Calculations on a Si atom (in C3H9Si; bonded to 3 C, and to O of the surface) of the adsorbed product of the step O-H* + SiMe3(NMe2) → O-SiMe3* + HNMe2 on α-quartz SiO2(0001) with 9.7 geminal silanols per nm² (coverage 0.70 per nm²) with r2SCAN on r2SCAN+rVV10 geometries (remark: the product may have lower forms) yield a ground-state Bader charge of Si of 2.90 e, a Bader atomic charge q(Si) in the core-hole final state, hole charge counted of 2.17 e and an adsorbate Bader electron gain in the core-hole state (overstates charge transfer) of 0.20.